Computed values

## trigonal ordered InSe0.75S0.25 (space group P3m1), uniaxially strained by +0.5% along [1-100]
HSE06@PBE results
theoretical minimum direct band gap: 0.988 eV

## orthorhombic YScInN3 (space group Imm2)
SevenNet-0 (machine-learned potential) results
bulk elastic modulus: 166 GPa